First-principles data

TaVO5 (I4mm) by GGA-PBE => energy of formation -2.4 eV/atom
CdHg2S3 (No. 21) by DFT-LDA => energy of formation -0.4 eV/atom
InBAsSb (Pmm2) by AM05 => energy of formation 0.3 eV/atom
zinc-blende InN by rev-vdW-DF2 => energy of formation 0.0 eV/atom; vs expt.: InN (P63mc): formation enthalpy = -4.1 kcal/mol (298.15 K)
Gd2Re2O7Br2 (C2/m) by PBE+U => energy of formation -2.5 eV/atom
NiTe2 (No. 194) by PBE+D3(BJ) => energy of formation -0.1 eV/atom; vs expt.: NiTe2 (P-3m1): formation enthalpy = -21 kcal/mol (298 K)
PbTiO3 (Amm2) by r²SCAN+rVV10 (remark: doubtful: it includes the strain energy of another functional's geometry) => energy of formation -2.6 eV/atom; vs expt.: PbTiO3 (distorted CaTiO3 type, P4mm): formation enthalpy = -286.5 kcal/mol, or -2.485 eV/atom (298 K)
Pb2ZrSnO6 (No. 99) by revPBE => energy of formation -1.8 eV/atom
GdMn2Sb2 (P-3m1) by GGA-PBE => energy of formation -0.2 eV/atom
LuTaO4 (No. 115) by r²SCAN (remark: doubtful: it includes the strain energy of another functional's geometry) => energy of formation -3.4 eV/atom
HfTiS4 (Pc) by DFT-LDA => energy of formation -1.6 eV/atom
In3ScO6 (No. 155) by SevenNet-0 (machine-learned potential) => energy of formation -2.1 eV/atom
Ba2ZrPbO6 (P4/mmm) by r²SCAN => energy of formation -2.8 eV/atom
SnPbSeTe (Pm) by rVV10 => energy of formation -0.4 eV/atom
Au2GaAl3 (Pmmm) by PET-OMat-S (machine-learned potential) => energy of formation -0.1 eV/atom
In2AsAlN4 (No. 6) by PET-OMat-S (machine-learned potential) => energy of formation -0.1 eV/atom
Zn2Ga2Se5 (P-3m1) by PBE+D3 (remark: doubtful: it includes the strain energy of another functional's geometry) => energy of formation -0.5 eV/atom
Pt3ZnO6 (No. 65) by DFT-LDA (remark: doubtful: it includes the strain energy of another functional's geometry) => energy of formation -1.0 eV/atom
Ge2SbAuTe5 (No. 156) by GGA-PBEsol => energy of formation -0.1 eV/atom
Co3Pd2Ni3 (No. 6) by MACE-MPA-0 (machine-learned potential) => energy of formation 0.1 eV/atom
La3AlO6 (P3m1) by GGA-PBEsol => energy of formation -3.1 eV/atom
Mg3S2Se (No. 156) by DFT-LDA => energy of formation -1.4 eV/atom
CdInS2Br (No. 12) by PET-OMAD-S (machine-learned potential) => energy of formation -0.7 eV/atom
GeBiSbSe4 (No. 160) by TPSS (remark: doubtful: it includes the strain energy of another functional's geometry) => energy of formation -0.1 eV/atom
GaGe2SbS5 (No. 156) by MACE-MPA-0 (machine-learned potential) (remark: doubtful: it includes the strain energy of another functional's geometry) => energy of formation -0.3 eV/atom
ordered Ga0.5Al0.5P0.5Sb0.5 (No. 25) by rev-vdW-DF2 => energy of formation -0.3 eV/atom
Li2HgSiTe4 (I-42m) by r²SCAN => energy of formation -0.5 eV/atom
SnPb3Te4 (Pm-3m) by MACE-MPA-0 (machine-learned potential) => energy of formation -0.4 eV/atom
CaSrHfSnO6 (No. 47) by MACE-MPA-0 (machine-learned potential) => energy of formation -2.9 eV/atom
CuScF4 (R-3m) by GGA-PBE => energy of formation -2.8 eV/atom
AsSbSTe2 (R3m) by GGA-PBEsol => energy of formation 0.0 eV/atom
Ag3In4Sb (No. 6) by GGA-PBEsol => energy of formation 0.0 eV/atom